Crystal; Space group; System; Method; Remark; Result
initially clean Pt(111) after adsorption of 7.5 Cl atoms per nm²; -; reaction 1/2 Cl2(g) → Cl(surface), lateral cell area of 0.80 nm²; rev-vdW-DF2//r2SCAN+rVV10; "r2SCAN+rVV10 missed its lab check; r2SCAN+rVV10's magnetism here may be an artefact"; "average ΔE of reaction over the coverage range from zero to the present coverage -1.29 eV; mean differential reaction energy over the coverage step from 5.0 per nm² to this coverage -1.12 eV"
polar o-Hf₀.₅Zr₀.₅O₂ co-doped on the cation sublattice with Ga (12.5%) and Ta (12.5%); -; 0 GPa, Hf₁₂Zr₁₂Ga₄Ta₄O₆₄ quasirandom supercell, single configuration, single domain, 1-axis on the long axis, 3-axis on the polarization vector as defined from cubic fluorite; r2SCAN+rVV10; "not checked against measurements; uncertain, as one strain is very soft; functionals disagree widely"; piezoelectric charge constant d33 -2.6 pm/V
hexagonal CdSe (cadmium(II) selenide); No. 186; cubic stacking inclusion, four layers thick, on (0001), two-interface total; DFT-r2SCAN; not checked against measurements; "planar fault energy 2.6 mJ/m²; unrelaxed fault energy 2.7 mJ/m²"
the gas-phase silylation TiCpCl3 + SiH4 → Ti(SiH3)Cl3 + CpH; -; -; ωB97M-V//ωB97X-D3(BJ); not checked against measurements; H(TS) − H(separated reactants) at 298 K on the singlet (S = 0) surface 272.8 kJ mol⁻¹
antipolar orthorhombic Pbca Hf₀.₅Zr₀.₅O₂ with a magnesium cation fraction of 3.12% and a compensating oxygen-vacancy concentration of 1.56% of O sites; -; polar-phase (001) in-plane lattice, ε∥ = +2%, this phase in its lowest-energy epitaxial orientation, single quasirandom Zr₁₆Hf₁₅MgO₆₃ supercell; DFT-r2SCAN; not checked against measurements; ΔE vs. polar Pca21 film -17.2 meV per formula unit
interstitial H in amorphous In-Ga-O with an In/Ga atomic ratio of 1/5; -; charge state -1, H bonded to two Ga atoms (1.58 and 1.93 Å), closest O 2.26 Å away from H; DFT-r2SCAN; "a learned potential made the glass; this method's wavenumbers just missed their lab check"; "maximum harmonic vibrational wavenumber of H 1875 cm⁻¹; H Bader charge -0.43 e"
gaseous IrMeCl; -; name: chloro(methyl)iridium; B2GP-PLYP-D3(BJ)//ωB97X-D3(BJ); "not checked against measurements; a ground state's spin is unsure; spin-contaminated"; "vertical electron affinity (VEA) 1.74 eV; vertical detachment energy of the isomerized anion 3.00 eV"
bond scission of adsorbed CHC that gives C2* and H* on iridium (211); -; -; optB88-vdW//rev-vdW-DF2; not checked against measurements; ΔE_rxn (species adsorbed separately) 0.26 eV
wurtzite AlN with Sc on 41.7% of the cation sites, with the dopants filling adjacent basal planes in turn; -; stress-free, Al28Sc20N48 cell; DFT (LDA); the same calculation in HSE06 missed its lab check; theoretical VBM–CBM gap (counting any defect levels) 3.19 eV
gas-phase abstraction Ru(EtCp)(dmpd) + OH → Ru(CH3C(CH2)CHC(CH2)CH2)(EtCp) + H2O; -; dmpd: 2,4-dimethylpentadienyl; ωB97X-D3(BJ); -; "Hirshfeld stockholder charge on the first product's ruthenium atom 0.41 e; r(O–H) for the bond formed in the second product 0.96 angstrom; Mayer's bond order for the new oxygen-hydrogen bond in the second-listed product 1.00; O Hirshfeld charge (product 2) -0.33 e"
HCHO precursor or reactant on an unpassivated α-Al₂O₃(0001) surface; -; molecular adsorbate, areal density 0.73 nm⁻²; r2SCAN+rVV10; -; "sum of the net atomic Bader charges over the adsorbate -0.31 e; ΔE_vac on adsorption 0.36 eV"
amorphous phase of InGaZnO₄ (270 K/ps quench); -; "O atom (neighbours Ga at 1.88 Å (which has 3 O), Zn at 2.07 Å (4 O), In at 2.34 Å (6 O), In at 2.39 Å (5 O); 2.88 Å from the defect) at an O vacancy holding one H (charge +1; as H on metal; the missing O was bonded to 1 In and 2 Ga; nearest metals Ga at 1.8 Å, Ga at 2.0 Å, In at 2.5 Å, In at 3.2 Å and Zn at 3.2 Å)"; r2SCAN ΔSCF; "not checked against measurements; a learned potential made the glass; includes a lasting rearrangement of the glass; without the cell's charged background, about 0.2 eV higher per unit of positive charge"; O 1s core-level binding energy shift relative to the O average in the defect-free film 0.47 eV
gas-phase ion-pair dissociation e⁻ + PCl₂Br → PCl₂⁺ + Br⁻ + e⁻; -; -; B2GP-PLYP-D3(BJ)//ωB97X-D3(BJ); not checked against measurements; 0 K thermochemical threshold energy 7.92 eV
Al(N(CH3)2)2(acac) adsorbed on Al-terminated RuAl(100); -; acac: acetylacetonate; optB88-vdW//rev-vdW-DF2; the same calculation in rev-vdW-DF2 missed its lab check; "ΔE_ads (negative for stable adsorption) -3.61 eV; formation energy with Al(s), CH₄(g), H₂O(g), NH₃(g) and H₂(g) as reference species 2.71 eV"
α-tellurium(IV) oxide; No. 92; interstitial N atom; G0W0@r2SCAN + r2SCAN relaxation energies; "a lower state may be missing; the host's gap may be too narrow; not converged with the cell's size; not checked against measurements"; trap level Et − Ev (+3/0) 1.85 eV
a parallel bilayer of CdI2-type PbCl2 on InSe midway between AbbA BcA and AbbA CaB stacking; -; sites lettered from the bottom, anions in capitals, strained to a common lattice; rev-vdW-DF2; not checked against measurements; electrostatic potential difference (vacuum above minus vacuum below) 50.9 mV